compound & space group & functional & remark & result \\
\hline
FrCmPo$_{2}$ & No. 166 & DFT-HSE06 & - & calculated least direct gap 1.81 eV \\
PaFe$_{2}$DyO$_{8}$ & No. 119 & DFT-HSE06 & 4f levels left out & calculated least direct gap 1.75 eV; calculated band gap with spin-orbit coupling 1.45 eV \\